Simulation summary

formula  symmetry  case  functional  result
Ba3PbSn4O12  P4mm  -  LDA  ionisation energy of a hydrogen-like donor 3.2 meV; orbit radius of a donor electron in the hydrogenic model 66.4 Å; static permittivity εs in the screened Coulomb potential of a point charge 34.7
ZnNiF6  R-3  (01-12) surface  r2SCAN+rVV10  ionization potential (semilocal DFT) 10.20 eV; CBM depth below vacuum (semi-local functional) 8.30 eV
RbYTeSe(10-14) slab  R3m  -  r2SCAN  γ_surf 0.30 J/m2
Mg10Sb2Te7  C2  (100) surface  r2SCAN+rVV10  γ_surf 0.47 J/m2
KLaNiWO6  P21/m  -  HSE06  calculated electronic band gap 4.53 eV
Pd2TlPb3  Fmm2  -  r2SCAN  net spin moment 0.00 Bohr magnetons per atom
NaSnSi3P4  C2/m  -  r2SCAN+rVV10  calculated electronic band gap 0.85 eV
Zr2MnIr5B2  P4/mbm  -  r2SCAN  mean atomic volume 13.8 Å³ per atom
Lu5Bi3S12  P21/m  -  G0W0@r2SCAN  calculated G0W0 band gap 2.77 eV
Cu3PdSi4O12  Pmma  -  r2SCAN+U+rVV10  mean atomic volume 11.5 Å³ per atom
chalcopyrite ZnGeP2(001) slab  I-42d  -  r2SCAN+rVV10  γ_surf 1.15 J/m2
LiAgRe2O8  I-4  -  r2SCAN  calculated electronic band gap 2.69 eV
Ba5Bi2O2(001) slab  Pnma  -  r2SCAN+rVV10  γ_surf 0.57 J/m2
PbMn2O5  P-1  -  r2SCAN+U+rVV10  heat of formation -1.76 eV per atom
BaMgTe2  R-3m  -  HSE06  calculated electronic band gap 2.09 eV
Nb4Ru5Sn4  P-43m  -  r2SCAN  shear modulus μ 57 GPa; tensile modulus 155 GPa